r2SCAN+SOC gives n-type conduction in CrY<sub>2</sub>N<sub>4</sub> [P2<sub>1</sub>/m] a maximum power factor per unit relaxation time (PF/τ) at 300 K of 7.4 ×10¹⁰ W/(m K² s), a maximum power factor per unit relaxation time (PF/τ) at 600 K of 17 ×10¹⁰ W/(m K² s) and a maximum power factor per unit relaxation time (PF/τ) at 900 K of 26 ×10¹⁰ W/(m K² s). r2SCAN+SOC gives valence-band holes in scandium aluminate perovskite [Pnma] a maximum power factor per unit relaxation time (PF/τ) at 300 K of 7.0 ×10¹⁰ W/(m K² s), a maximum power factor per unit relaxation time (PF/τ) at 600 K of 21 ×10¹⁰ W/(m K² s) and a maximum power factor per unit relaxation time (PF/τ) at 900 K of 32 ×10¹⁰ W/(m K² s). HSE06+SOC gives valence-band holes in Zn<sub>2</sub>Cd<sub>3</sub>TeSe<sub>4</sub> [Imm2] a maximum power factor per unit relaxation time (PF/τ) at 300 K of 8.2 ×10¹⁰ W/(m K² s), a maximum power factor per unit relaxation time (PF/τ) at 600 K of 15 ×10¹⁰ W/(m K² s) and a maximum power factor per unit relaxation time (PF/τ) at 900 K of 21 ×10¹⁰ W/(m K² s). HSE06+SOC gives valence-band holes in molybdenum sulfide selenide (MoSeS) [P-6m2] a maximum power factor per unit relaxation time (PF/τ) at 300 K of 7.6 ×10¹⁰ W/(m K² s), a maximum power factor per unit relaxation time (PF/τ) at 600 K of 18 ×10¹⁰ W/(m K² s) and a maximum power factor per unit relaxation time (PF/τ) at 900 K of 30 ×10¹⁰ W/(m K² s). r2SCAN+SOC gives n-type conduction in HZO (HfZrO<sub>4</sub>) [I4<sub>1</sub>md] a maximum power factor per unit relaxation time (PF/τ) at 300 K of 46 ×10¹⁰ W/(m K² s), a maximum power factor per unit relaxation time (PF/τ) at 600 K of 88 ×10¹⁰ W/(m K² s) and a maximum power factor per unit relaxation time (PF/τ) at 900 K of 110 ×10¹⁰ W/(m K² s). HSE06+SOC predicts that n-type conduction in tritin tetroxide (Sn<sub>3</sub>O<sub>4</sub>) [Pbam] has a maximum power factor per unit relaxation time (PF/τ) at 300 K of 25 ×10¹⁰ W/(m K² s), a maximum power factor per unit relaxation time (PF/τ) at 600 K of 50 ×10¹⁰ W/(m K² s) and a maximum power factor per unit relaxation time (PF/τ) at 900 K of 74 ×10¹⁰ W/(m K² s). HSE06+SOC predicts that valence-band holes in AlInZnTe<sub>3</sub>Se [P1] has a maximum power factor per unit relaxation time (PF/τ) at 300 K of 10 ×10¹⁰ W/(m K² s), a maximum power factor per unit relaxation time (PF/τ) at 600 K of 31 ×10¹⁰ W/(m K² s) and a maximum power factor per unit relaxation time (PF/τ) at 900 K of 50 ×10¹⁰ W/(m K² s). r2SCAN+SOC gives n-type conduction in SnCuLa<sub>3</sub>Se<sub>7</sub> [P6<sub>3</sub>] a maximum power factor per unit relaxation time (PF/τ) at 300 K of 8.3 ×10¹⁰ W/(m K² s), a maximum power factor per unit relaxation time (PF/τ) at 600 K of 17 ×10¹⁰ W/(m K² s) and a maximum power factor per unit relaxation time (PF/τ) at 900 K of 20 ×10¹⁰ W/(m K² s).